Task: estimate the DFT (PBEsol) result for orthorhombic Cu2 Ge1 S2 Se1 (No. 44) (biaxially strained by -0.5% in the (001) plane).
Answer: average DOS within approximately ±0.2 eV of the Fermi level 0.061 states/eV per atom, E_strained − E_unstrained 0.279 meV atom⁻¹ and mean in-plane stress (negative in compression) -0.479 GPa

Q: What does HSE06 hybrid DFT give for Hf3TiCN3 (Pm-3m) (on the lattice of Hf3ZrCN3)?
A: The average DOS within approximately ±0.2 eV of the Fermi level is 0.280 states/eV per atom.

Q: What does HISS give for tetragonal Al1 Sc1 Zr1 (No. 129)?
A: The average DOS within approximately ±0.2 eV of the Fermi level is 0.464 states/eV per atom.

Q: What does HSE03+SOC give for orthorhombic Au2 Mg1 Ta1 (No. 47)?
A: The average DOS within approximately ±0.2 eV of the Fermi level is 0.491 states/eV per atom and the mean carrier speed at the Fermi energy is 7.127 10⁵ m/s.

Task: estimate the HSE06 hybrid DFT result for hexagonal Sc2 Te1 (No. 186).
Answer: average DOS within approximately ±0.2 eV of the Fermi level 1.016 states/eV per atom

Q: What does DFT (PBEsol) give for orthorhombic Se1 Si1 Zr3 (No. 63) (biaxially strained by +0.8% in the (001) plane)?
A: The average DOS within approximately ±0.2 eV of the Fermi level is 0.613 states/eV per atom, the E_strained − E_unstrained is 1.398 meV atom⁻¹ and the mean in-plane stress (negative in compression) is 1.291 GPa.

Q: What does HSE12s give for trigonal Ag2 Cu1 Pt3 (No. 164) (+1% strain applied along the [11-20] axis)?
A: The average DOS within approximately ±0.2 eV of the Fermi level is 0.308 states/eV per atom, the E_strained − E_unstrained is 0.985 meV atom⁻¹ and the applied uniaxial stress (σ > 0 for tension) is 2.199 GPa.

Task: estimate the DFT-LDA result for tetragonal Al1 B1 Hf1 Ti2 (No. 123).
Answer: average DOS within approximately ±0.2 eV of the Fermi level 0.605 states/eV per atom

Task: estimate the r2SCAN-L result for monoclinic C1 N1 Ta1 Zr2 (No. 5) (with the lattice vectors of Zr2VCN).
Answer: average DOS within approximately ±0.2 eV of the Fermi level 0.335 states/eV per atom

Task: estimate the HSE06 hybrid DFT result for AuAg2Sn (I-4m2).
Answer: average DOS within approximately ±0.2 eV of the Fermi level 0.180 states/eV per atom and mean carrier speed at the Fermi energy 12.40 10⁵ m/s

Task: estimate the DFT (PBEsol) result for rhombohedral Ga4 In1 P1 Sb4 (No. 160).
Answer: average DOS within approximately ±0.2 eV of the Fermi level 0.067 states/eV per atom

Task: estimate the MS2 result for hexagonal Co1 Ir1 V1 (No. 194).
Answer: average DOS within approximately ±0.2 eV of the Fermi level 0.655 states/eV per atom

Task: estimate the AM05 result for HfTiCu4In2 (P4/mmm).
Answer: average DOS within approximately ±0.2 eV of the Fermi level 0.411 states/eV per atom

Q: What does r2SCAN meta-GGA give for trigonal Ni1 Pd1 Se6 Tc1 (No. 149) (remark: doubtful: a missing or small moment may come from starting with too little spin, or none)?
A: The average DOS within approximately ±0.2 eV of the Fermi level is 0.853 states/eV per atom and the maximum local spin moment is 0.000 μB.

Q: What does DFT-LDA give for CsCl-type TiRu (-1.5% strain applied along the [111] axis)?
A: The average DOS within approximately ±0.2 eV of the Fermi level is 0.263 states/eV per atom, the mean carrier speed at the Fermi energy is 7.499 10⁵ m/s, the E_strained − E_unstrained is 2.625 meV atom⁻¹ and the applied uniaxial stress (σ > 0 for tension) is -3.877 GPa.

Q: What does r2SCAN meta-GGA give for tetragonal C1 Cu1 La2 Ni1 (No. 123) (with the lattice vectors of La2NiZnC)?
A: The average DOS within approximately ±0.2 eV of the Fermi level is 0.804 states/eV per atom, the maximum local spin moment is 0.000 μB, the polarization-averaged intraband plasma energy is 4.257 eV, the ħω_p,ab is 3.571 eV, the c-axis Drude plasma frequency is 5.372 eV and the mean ρ0 × λ over crystal directions is 11.94 10⁻¹⁶ Ω m².

Task: estimate the DFT (PBEsol) result for LaScNi2Sn2 (P-3m1) (+0.75% shear strain between [11-20] and [0001]).
Answer: average DOS within approximately ±0.2 eV of the Fermi level 0.490 states/eV per atom, E_strained − E_unstrained 0.176 meV atom⁻¹ and shearing stress 0.371 GPa

Q: What does HSE06 hybrid DFT give for orthorhombic C4 Ti2 V1 W1 (No. 25)?
A: The average DOS within approximately ±0.2 eV of the Fermi level is 0.512 states/eV per atom.

Task: estimate the rev-vdW-DF2 result for tetragonal Pd2 Ti1 Zn1 (No. 139).
Answer: average DOS within approximately ±0.2 eV of the Fermi level 0.707 states/eV per atom and mean carrier speed at the Fermi energy 1.708 10⁵ m/s

Task: estimate the HSE06 hybrid DFT result for NbO (Pm-3m) (+1% uniaxial strain along [111]).
Answer: average DOS within approximately ±0.2 eV of the Fermi level 0.233 states/eV per atom, E_strained − E_unstrained 1.337 meV atom⁻¹ and applied uniaxial stress (σ > 0 for tension) 3.529 GPa

Q: What does TASK give for tetragonal Cu1 Mo1 Ti1 (No. 129) (biaxially strained by +0.75% in the (100) plane)?
A: The average DOS within approximately ±0.2 eV of the Fermi level is 0.459 states/eV per atom.

Q: What does r2SCAN meta-GGA give for tetragonal B2 Nb1 Ti2 (No. 127) (with the lattice vectors of Ti2VB2)?
A: The average DOS within approximately ±0.2 eV of the Fermi level is 0.781 states/eV per atom.

Q: What does HISS give for Ta5Si (R-3m) (remark: doubtful: the cells may differ in a second way, such as a distortion that only some of them made, so their differences needn't come from the stated change)?
A: The average DOS within approximately ±0.2 eV of the Fermi level is 0.317 states/eV per atom.

Task: estimate the DFT (PBEsol) result for Mo2CuC (P63/mmc).
Answer: average DOS within approximately ±0.2 eV of the Fermi level 0.515 states/eV per atom, isotropic shear modulus μ (Hill approximation) 103.8 GPa, Young's modulus (Voigt–Reuss–Hill average) 269.3 GPa, C11 397.2 GPa, C12 149.6 GPa and C13 160.8 GPa

Task: estimate the DFT (PBEsol) result for tetragonal C1 Hf1 In1 Sc2 (No. 123).
Answer: average DOS within approximately ±0.2 eV of the Fermi level 0.406 states/eV per atom, isotropic shear modulus μ (Hill approximation) 95.32 GPa, Young's modulus (Voigt–Reuss–Hill average) 226.7 GPa, C11 251.4 GPa, C12 45.55 GPa and C13 49.34 GPa

Q: What does optPBE-vdW give for tetragonal Hf1 Ni1 Zn1 (No. 107)?
A: The average DOS within approximately ±0.2 eV of the Fermi level is 0.629 states/eV per atom and the mean carrier speed at the Fermi energy is 2.439 10⁵ m/s.

Task: estimate the HSE06 hybrid DFT result for tetragonal Ag1 Hf2 Pd3 (No. 99).
Answer: average DOS within approximately ±0.2 eV of the Fermi level 0.272 states/eV per atom, isotropic shear modulus μ (Hill approximation) 65.34 GPa, Young's modulus (Voigt–Reuss–Hill average) 172.0 GPa, C11 215.1 GPa, C12 142.8 GPa and C13 109.9 GPa

Task: estimate the vdW-DF-cx result for rhombohedral Cu1 Pd1 (No. 166).
Answer: average DOS within approximately ±0.2 eV of the Fermi level 0.473 states/eV per atom and mean carrier speed at the Fermi energy 6.286 10⁵ m/s

Q: What does DFT (PBEsol) give for monoclinic As2 Bi2 Cd1 Hg1 (No. 6)?
A: The average DOS within approximately ±0.2 eV of the Fermi level is 0.386 states/eV per atom, the isotropic shear modulus μ (Hill approximation) is 17.12 GPa, the Young's modulus (Voigt–Reuss–Hill average) is 45.25 GPa, the VRH Poisson's ratio is 0.322, the polycrystalline longitudinal sound velocity is 2.629 km/s and the aggregate shear-wave velocity VS is 1.348 km/s.

Q: What does revTPSS give for trigonal C1 Ge4 Sn3 (No. 156) (-1% strain applied along the [0001] axis)?
A: The average DOS within approximately ±0.2 eV of the Fermi level is 0.127 states/eV per atom.

Task: estimate the WC result for hexagonal Cd3 Cu2 Zr3 (No. 189).
Answer: average DOS within approximately ±0.2 eV of the Fermi level 0.867 states/eV per atom

Q: What does OFR2 give for hexagonal Ag1 Al2 Ni1 Ti2 (No. 187)?
A: The average DOS within approximately ±0.2 eV of the Fermi level is 0.909 states/eV per atom.